Relaxed structures from a DFT study of the etch step CH2F2(g) → CH2F (on 1 As) + F (on 1 Ga) (CH2F2 breaking its C-F bond) on bare GaAs(110)

They can include metastable forms, forms that only their symmetry keeps from distorting, and reference structures, such as a clean host or a free molecule. Many lattices were held, and may come from another functional. Learned potentials proposed many of the starting structures, and made any amorphous part.

A slab (30 As, 1 C, 2 F, 30 Ga and 2 H atoms), relaxed in r2SCAN+rVV10 with the first 24 atoms held:
65
Lattice="11.9803 0 0 0 11.2952 0 0 0 25" pbc="T T F"
As 1.997 1.584 6
As 5.99 1.583 6.001
As 9.984 1.584 6
As 1.997 7.231 6
As 5.99 7.231 6
As 9.984 7.231 6
Ga 0 0.397 6.671
Ga 3.993 0.396 6.671
Ga 7.987 0.396 6.671
Ga 0 6.044 6.671
Ga 3.993 6.044 6.671
Ga 7.987 6.044 6.671
Ga 1.996 2.787 8.159
Ga 5.99 2.787 8.159
Ga 9.984 2.787 8.159
As 0 4.211 8.239
As 3.993 4.21 8.239
As 7.987 4.21 8.239
Ga 1.997 8.434 8.158
Ga 5.99 8.434 8.159
Ga 9.984 8.434 8.158
As 0 9.858 8.238
As 3.993 9.858 8.238
As 7.987 9.858 8.238
Ga 3.991 -0.001 10.236
Ga 7.986 0.001 10.236
As 1.995 1.438 10.236
As 5.989 1.436 10.237
As 9.984 1.436 10.237
Ga -0.001 5.65 10.235
Ga 3.991 5.647 10.236
Ga 7.988 5.649 10.235
As 1.996 7.085 10.239
As 5.989 7.083 10.237
As 9.983 7.085 10.235
Ga 0.001 11.294 10.239
As 3.99 4.207 12.232
As 7.984 4.215 12.231
As 11.978 4.218 12.23
As 0.002 9.864 12.241
As 3.993 9.876 12.232
As 7.986 9.863 12.237
Ga 1.989 2.787 12.316
Ga 5.99 2.784 12.316
Ga 9.982 2.794 12.311
Ga 2.006 8.444 12.313
Ga 5.983 8.445 12.307
Ga 9.984 8.44 12.308
Ga 0.003 0.411 13.807
Ga 7.991 0.413 13.799
Ga 3.983 6.04 13.8
Ga 8 6.047 13.802
Ga 0 6.051 13.802
Ga 3.983 0.365 13.874
As 1.991 1.607 14.478
As 5.993 1.592 14.479
As 9.984 1.598 14.477
As 1.996 7.239 14.479
As 5.989 7.223 14.461
As 9.986 7.248 14.479
F 3.912 10.131 15.729
H 5.846 10.143 16.292
C 4.86 10.017 16.744
H 4.701 9.047 17.217
F 4.623 11.011 17.622

A slab (30 As, 1 C, 2 F, 30 Ga and 2 H atoms), relaxed in r2SCAN+rVV10 with the first 24 atoms held:
65
Lattice="11.9803 0 0 0 11.2952 0 0 0 25" pbc="T T F"
As 1.997 1.584 6
As 5.99 1.583 6.001
As 9.984 1.584 6
As 1.997 7.231 6
As 5.99 7.231 6
As 9.984 7.231 6
Ga 0 0.397 6.671
Ga 3.993 0.396 6.671
Ga 7.987 0.396 6.671
Ga 0 6.044 6.671
Ga 3.993 6.044 6.671
Ga 7.987 6.044 6.671
Ga 1.996 2.787 8.159
Ga 5.99 2.787 8.159
Ga 9.984 2.787 8.159
As 0 4.211 8.239
As 3.993 4.21 8.239
As 7.987 4.21 8.239
Ga 1.997 8.434 8.158
Ga 5.99 8.434 8.159
Ga 9.984 8.434 8.158
As 0 9.858 8.238
As 3.993 9.858 8.238
As 7.987 9.858 8.238
Ga 3.983 0.001 10.242
Ga 7.988 0.003 10.244
As 1.986 1.432 10.228
As 5.986 1.438 10.239
As 9.993 1.426 10.234
Ga 0.002 5.642 10.239
Ga 3.976 5.646 10.23
Ga 8.003 5.651 10.225
As 1.99 7.086 10.243
As 5.99 7.062 10.215
As 9.99 7.087 10.239
Ga 0.003 11.277 10.249
As 0.011 4.209 12.229
As 3.975 4.168 12.201
As 7.988 4.174 12.187
Ga 5.946 8.547 12.168
Ga 1.98 2.726 12.338
Ga 10.002 2.772 12.31
Ga 9.985 8.444 12.308
Ga 2.03 8.46 12.307
As 0.008 9.864 12.272
As 3.97 9.941 12.252
As 7.991 9.881 12.268
Ga 5.981 2.738 12.358
Ga 0.018 0.428 13.843
Ga 7.957 0.451 13.836
Ga 3.784 5.932 13.802
Ga 8.178 5.936 13.783
Ga 0.013 6.026 13.813
As 5.982 6.982 14.119
Ga 3.984 0.182 14.19
As 1.999 1.607 14.497
As 5.973 1.611 14.507
As 9.982 1.604 14.48
As 1.965 7.281 14.522
As 10.017 7.256 14.51
F 3.997 10.24 15.516
H 6.785 8.915 15.59
C 6.087 8.09 15.768
H 5.097 8.477 16.01
F 6.569 7.302 16.793

A slab (30 As, 1 C, 2 F, 30 Ga and 2 H atoms), relaxed in r2SCAN+rVV10 with the first 24 atoms held:
65
Lattice="11.9803 0 0 0 11.2952 0 0 0 25" pbc="T T F"
As 1.997 1.584 6
As 5.99 1.583 6.001
As 9.984 1.584 6
As 1.997 7.231 6
As 5.99 7.231 6
As 9.984 7.231 6
Ga 0 0.397 6.671
Ga 3.993 0.396 6.671
Ga 7.987 0.396 6.671
Ga 0 6.044 6.671
Ga 3.993 6.044 6.671
Ga 7.987 6.044 6.671
Ga 1.996 2.787 8.159
Ga 5.99 2.787 8.159
Ga 9.984 2.787 8.159
As 0 4.211 8.239
As 3.993 4.21 8.239
As 7.987 4.21 8.239
Ga 1.997 8.434 8.158
Ga 5.99 8.434 8.159
Ga 9.984 8.434 8.158
As 0 9.858 8.238
As 3.993 9.858 8.238
As 7.987 9.858 8.238
Ga 3.99 0 10.234
Ga 7.987 -0.001 10.238
As 1.996 1.438 10.237
As 5.989 1.435 10.237
As 9.984 1.435 10.236
Ga 3.992 5.647 10.237
Ga 7.985 5.649 10.235
Ga 11.979 5.65 10.236
As 1.996 7.085 10.239
As 5.988 7.084 10.238
As 9.982 7.085 10.236
Ga 0.001 11.294 10.239
As 3.992 4.209 12.233
As 7.983 4.212 12.231
As 11.978 4.216 12.229
As 0.001 9.863 12.24
As 3.989 9.874 12.226
As 7.985 9.862 12.239
Ga 1.991 2.788 12.316
Ga 5.989 2.782 12.318
Ga 9.982 2.793 12.308
Ga 2.002 8.442 12.314
Ga 5.981 8.446 12.309
Ga 9.983 8.44 12.31
Ga 0.005 0.41 13.806
Ga 7.992 0.411 13.802
Ga 3.983 6.041 13.802
Ga 7.995 6.043 13.802
Ga 11.978 6.047 13.802
Ga 3.981 0.36 13.869
As 1.991 1.607 14.477
As 5.991 1.588 14.479
As 9.986 1.599 14.476
As 1.993 7.237 14.48
As 5.989 7.226 14.464
As 9.983 7.241 14.478
F 3.882 10.121 15.682
H 5.79 10.174 16.331
C 4.786 10.041 16.741
H 4.618 9.077 17.222
F 4.494 11.046 17.589
